Simulation summary

- fluorinated α-Al2O3(0001) with 10.2×10¹⁴ F/cm², reaction Al* + en(g) → Al(en)* (en = ethylenediamine) at a top Al atom (originally bonded to 3 F and 3 O), on a reconstructed surface, cell area 1.37 nm²: RPBE//r²SCAN+rVV10 (remark: not checked against measurements; a state may be metastable; the surface has many rebuilt forms, and lower ones may exist) reaction energy of ligand uptake -1.95 eV
- amorphous In-Ga-Zn oxide (In:Ga:Zn = 2:3:1), O atom (of a hydroxyl; neighbours Zn at 1.94 Å (which has 5 O), In at 2.05 Å (6 O), In at 2.52 Å (6 O); H at 1.004 Å; 1.0 Å from the defect) at interstitial H (charge -1; as a hydroxyl; nearest metals Ga at 2.3 Å, Zn at 2.5 Å, In at 2.6 Å, Ga at 3.1 Å and In at 3.1 Å): HSE06 ΔSCF on r²SCAN geometries (remark: a learned potential made the glass; metals trap two of the electrons, and in HSE06 such forms are almost never as stable as charge +1; includes a lasting rearrangement of the glass; without the cell's charged background, about 0.2 eV higher per unit of positive charge) O 1s core-level shift (CLS) from the mean O binding energy in the pristine film 1.09 eV
- galena (PbS) (Fm-3m), interstitial Ru: HSE06 (remark: a lower state may be missing; spin-orbit coupling matters here, and is left out; less sure for a partly filled d or f shell; this method missed its lab check) (2+/0) thermodynamic transition level above the valence band edge 0.46 eV, (2+/0) thermodynamic transition level below the conduction band edge 0.34 eV
- dissociation of SiH2I2* into SiH2I* and I* on the Si-terminated Mo3Si(110) surface precovered with 8.9 Si atoms/nm², surface cell area 1.35 nm²: rev-vdW-DF2 (remark: this method missed its lab check on clean surfaces' barriers; DFT didn't follow the whole path; it binds differently on the clean surface) TS energy shift, covered minus clean surface, gas-referenced 1.33 eV
- fluorinated m-HfO2(-111) with 18.3 F/nm², ligand transfer F* + SiHCl(CH3)2 → H* + SiFCl(CH3)2, which hands H to a top Hf atom (originally bonded to 5 F and 3 O), 1.31 nm² surface cell: r²SCAN+rVV10 (remark: the product has a lower form; the starting site has a lower form; the surface is metastable, as it has a lower form) H-Hf distance of the newly formed bond in the product 1.81 Å
- reactant adduct in the vapor-phase ligand-exchange step SiH2F2 + BH3 → SiH3F + BH2F, calculated as a singlet: r²SCAN-D4//ωB97X-D3(BJ) (remark: not checked against measurements) H(298 K) − ΣH(free reactants, 298 K) -84.7 kJ mol⁻¹
- initially bare HfN(100), after adsorbing 9.8 F per nm², 0.81 nm² cell: r²SCAN+rVV10 (remark: a rebuilt layer, which a real surface needn't reach; from a provisional projection; r2SCAN+rVV10's magnetism here may be an artefact) back-bond strength as mean ICOHP before modification, Hf–N bonds that stay intact at surface Hf bonding to 1 added F -4.08 eV, ICOHP_avg,after of retained Hf–N back bonds for surface Hf coordinated by 1 added F -4.04 eV
- Ti impurity at the bcc W Σ5 (210)[001] symmetric tilt GB, 1.11 solutes per nm² of boundary: RPBE (remark: the same calculation in r2SCAN missed its lab check) most negative segregation energy among the sites, from the most stable site in bulk W (negative = attractive) -0.06 eV
- polar orthorhombic (Pca21) Hf0.5Zr0.5O2 with La on 12.5% of the cation sites and Mo on 6.25% of the cation sites, stress-free, one quasi-random Hf13Zr13La4Mo2O64 cell: HSE06 (remark: not checked against measurements; the polar phase is strongly distorted) computed band gap (counting any defect levels) 3.4 eV
- ZnO(10-10) (wurtzite, clean surface), surface Zn atom (bonded to 3 O, and to C of the adsorbate; 0.2 Å above the adsorbate-free surface's top heavy atom) beside the adsorbed product of the step AlMe3 → AlMe2* + Me*, at a coverage of 0.75/nm²: HSE06 ΔSCF on r²SCAN+rVV10 geometries (remark: its lab check passed, but had no case like this; its calibration, in a metal, may not carry over; the product may have lower forms) Zn 2p3/2 core-level binding energy (CLBE, from the surface's pre-adsorption vacuum level, aligned to one measured peak) 1025.96 eV
- B3 aluminium arsenide, Al-site Be, charge -1, atom: As with 1 Be at 2.31 Å and 3 Al at 2.45 Å, 2.3 Å from the defect: PBEsol ΔSCF on r²SCAN geometries (remark: such values missed their lab check; one k-point can split like atoms by about 0.3 eV) As 3d BE shift vs. pristine crystal -0.52 eV
- A-lanthanum sesquioxide, complex of La-site Hf and an O interstitial, charge 0, spin 1/2, about Cs symmetry, nucleus: La with 7 O at 2.37 to 2.71 Å, 2.56 Å from the atom with the most spin, mean of 2 alike: DD-PBE0 on HSE06 geometries (remark: this charge is never the stable one; the isotropic part lacks core polarization) isotropic hyperfine constant a_iso of ¹³⁹La -10.9 MHz, axial component T of the ¹³⁹La A-tensor (A∥ = a_iso + 2T) 1.18 MHz